First-principles data

α-cristobalite SiO₂(101) (4.9 single Si–OH per nm²) modified with HCl at 2.5 nm⁻², recoil ejection of H3O from the surface, 1.63 nm² cell at 0 K, H₃O (no covalent bonds to the surface, O 0.99 Å under the highest atom) kicked as a whole along the outward normal by r²SCAN (remark: not checked against measurements; it's an ion on the surface but leaves neutral, so this includes moving an electron) => unrelaxed binding energy of H₃O (cost of removal as a neutral unit, all atoms fixed) 6.30 eV
the aqueous cleavage of the Ga-O bond of Ga(OH)2(H2O)-OZn(OH)(H2O)2 (a cluster model of an oxide of In, Ga, Zn or Sn, such as IGZO or ITO) by H3PO4, 3 further explicit waters, etchant at 1 mol/L, direct path with no adduct by ωB97M-V/SMD//B3LYP-D4 (remark: this method missed its lab check; another path, with a much lower barrier, may be taken instead; the metal has fewer neighbors than in many solids, so may react far more easily than its film; the metal may hold too few waters; ωB97M-V's barriers on metals are below measured ones; forms with a further bridge, which can be much lower, were left out) => gas-phase ΔE_el part of the activation Gibbs energy at 25 °C 94.3 kJ mol⁻¹, continuum solvation contribution to the Gibbs energy of activation at 25 °C -46.2 kJ mol⁻¹, zero-point energy contribution to the Gibbs free energy of activation at 25 °C -10.1 kJ mol⁻¹, thermal enthalpy part of the Gibbs energy barrier at 25 °C -0.5 kJ mol⁻¹, −TΔS‡ at 25 °C 2.0 kJ mol⁻¹
bare (110) face of GaAs, surface Ga atom (bonded to 3 As, and to C of the adsorbate; 0.3 Å below the adsorbate-free surface's top heavy atom) beside intact adsorbed AlMe3, adsorption density 0.74 nm⁻² by HSE06 ΔSCF on r2SCAN+rVV10 geometries (remark: its lab check passed, but had no case like this) => binding energy offset of the gallium 2p3/2 photoemission peak from the substrate's own peak -0.37 eV
monoclinic ZrO2 (space group P21/c), Mg on Zr's site next to Nb on Zr's site, charge -2, spin 1/2, about C1 symmetry, nucleus: Nb with 7 O at 1.99 to 2.28 Å, part of the defect and with the most spin by HSE06 (remark: not checked against measurements) => ⁹³Nb quadrupolar coupling constant (C_Q) 127 MHz, η_Q 0.70
4H-SiC, phosphorus–boron defect pair (PC–BC), 4H polytype, charge 0, on the C site with 4 Si at 1.89 Å and the C site with 4 Si at 1.88 to 1.90 Å, atom: P with 4 Si at 2.14 to 2.15 Å, part of the defect by r²SCAN => QTAIM atomic charge of P in the ground state -2.02 e
interstitial H in amorphous In2O3 (in cells of 150 atoms), mean over samples by HISS (remark: a learned potential made the glass; not checked against measurements; some of its traps are shallow in r2SCAN, and may ionise in a larger cell) => energy separation E_C − E_T for the +1/-1 transition between the lowest-energy sites of the two charge states -0.85 eV
initially bare amorphous Al2O3, after replacing 5.4 O per nm² by 2 Br each, 1.11 nm² cell by r2SCAN+rVV10 (remark: a rebuilt layer, which a real surface needn't reach; one patch of a glass that a learned potential made; the slab may be too thin) => mean Bader charge before modification of surface Al bonded to 1 Br of the added atoms 2.58 e, mean Bader charge of surface Al bonded to 1 added Br, after modification 2.56 e, mean interatomic distance, prior to modification, along the Al–O back bonds that stay intact, for surface Al binding 1 added Br 1.822 Å, average length of the unbroken Al–O back bonds after surface modification, for surface Al atoms with 1 added Br attached 1.895 Å
Ga₂O₃ with an amorphous structure, O atom (bonded to 3 Ga; 3.27 Å from the defect) at interstitial H (charge -1; as H on metal; nearest metals Ga at 1.6 Å, Ga at 2.0 Å, Ga at 3.1 Å, Ga at 3.6 Å and Ga at 3.6 Å) by r²SCAN (remark: such values missed their lab check; a learned potential made the glass; usually not the lowest form at this charge) => ¹⁷O C_Q 5.95 MHz, asymmetry parameter η of the electric field gradient tensor 0.26
m-HfO₂, tantalum–lanthanum defect pair (TaHf–LaHf), most stable geometry for each charge state by r²SCAN (remark: not checked against measurements) => V_rel (q = +1, E_F = VBM) 10.4 Å³, charge-state +1 relaxation volume, Fermi level pinned to the conduction band edge 11.2 Å³
uncovered (110) face of molybdenum, gain peak (mostly the antisymmetric C-H stretch of CH3 bonded to Pt) in the infrared difference spectrum (after less before, reacting groups only, field normal to the surface, 20 cm-1 line width) of the step Pt(MeCp)Me3 → Pt(MeCp)Me2* + Me*, 1.1 nm² supercell by r2SCAN+rVV10 (remark: such values missed their lab check in r2SCAN+rVV10; other bonds also changed, which the equation doesn't show; the product may have lower forms) => harm. freq. 3108 cm^-1
the gas-phase dissociation Mo(CO)5(thf) → Mo(CO)5 + THF, thf: tetrahydrofuran by r2SCAN-D4//ωB97X-D3(BJ) (remark: not checked against measurements) => bond strength (BDE, 0 K) 1.13 eV
aqueous-phase Si–N bond cleavage by H2O, aided by F⁻, in the SiN_x model cluster SiF₃-N(SiH₃)₂, 3 extra explicit H2O, [etchant] = 1 M, associative pathway by ωB97M-V/C-PCM//B3LYP-D4 (remark: this method missed its lab check; another of the molecules may react from a side branch more easily; ωB97M-V's Si-N barriers are far below those from measured etch rates) => Gibbs energy of activation at 25 °C taken as the largest increase from the reactants or any preceding minimum 62.5 kJ mol⁻¹